DFT results

* Sr2H3Br (space group P-3m1): r2SCAN+rVV10 volume 17.7 Å³ per atom
* cubic BaNbO₃: r²SCAN formation energy -3.12 eV per atom
* strontium silicofluoride (space group F4̄3m), gap: G0W0: the Bethe-Salpeter equation (on r2SCAN's bands) binding energy of the lowest singlet exciton by the Bethe-Salpeter equation 1.921 eV, height of the first bright exciton above the lowest singlet 720 meV, separation of the lowest singlet from the first that isn't dark 720 meV, total oscillator strength of the first bright exciton 14.15 per nm³, best-polarised oscillator strength of the first bright exciton 14.2 per nm³
* LaMnGe₂ (space group I4̄m2): r²SCAN volume 21.3 Å³ per atom
* KCd₂GaTe₄ (space group I4̄): r²SCAN formation energy -0.56 eV per atom
* FeV2SbO8 (space group Cmmm): r2SCAN+U density 5.41 g/cm³, energy above competing phases 4 meV/atom
* BiSF (space group P63/mmc): HSE06 calculated least direct gap 2.46 eV
* ScCo₄Zn (space group F4̄3m): r²SCAN largest atomic moment 1.76 μB, magnetisation 0.89 T, size of the spin polarisation at Fermi level 55 %, lead of parallel spins over the best other order 80.3 meV per magnetic atom
* Ba2PBr (space group R-3m): r²SCAN shear modulus 17 GPa, Young's modulus 42 GPa
* Th2RuTe (space group P63/mmc): PBE formation energy -0.89 eV per atom
* Sr2UF8 (space group I4/mmm): r2SCAN+rVV10 largest atomic moment 1.71 μB, magnetisation 0.12 T, lead of parallel spins over the best other order 0.0 meV per magnetic atom
* BaSr₃SiI₄ (space group C2/m): r2SCAN+rVV10 magnetic moment 0.00 μB per atom